alpha-MgH2 [P42/mnm], carriers: electrons by a thermal average over PBEsol's bands (fitted to HSE06's) → electrons' conductivity mass on HSE06's bands 0.495 mₑ